Calculated properties

Q: What does DFT-r2SCAN give for a (010) slab of MgHf$_{3}$Pt$_{2}$ in Pmc2$_{1}$ (8.0 Å film)?
A: The average distance from each atom to its closest neighbor is 2.644 angstrom, the slab thickness between the outermost nuclei is 6.812 angstrom and the smallest interatomic separation is 2.585 angstrom.

Task: estimate the HSE12s result for Sn4S3Se3Te2 in Pm.
Answer: density of states N(E) averaged over approximately E$_{F}$ ± 0.4 eV 0.142 states/eV per atom

Q: What does DFT-r2SCAN give for a neutral Ti vacancy in TiPt6Sn in P4/mmm (32-atom cell)?
A: The avg. 1NN radial relaxation around the defect (+ outward, − inward) is -0.004 angstrom and the largest displacement of a host atom is 0.062 angstrom.

Task: estimate the HSEsol result for ScPt$_{5}$As in P4/mmm (remark: doubtful: the average over energy may be far from the value at the Fermi level itself, and can even change the other way).
Answer: density of states N(E) averaged over approximately E$_{F}$ ± 0.4 eV 0.178 states/eV per atom